r2SCAN + Landauer transport gives P at the Σ = 19 (331)[1-10] symmetric tilt boundary in face-centered cubic Cu (on Cu sites, solute coverage 0.9 atoms/nm²) (remark: this method missed its lab check on pure metals' clean boundaries; may not be converged) an impurity-induced excess boundary resistance (resistance × area) of 0.044 fΩ m², an area-specific resistance of 0.298 fΩ m², a 1 − T̄ (T̄ = mean electron transmission probability) of 25.6 % and a conductance per area from the Landauer formula of 0.8593 ×10¹⁵ S/m².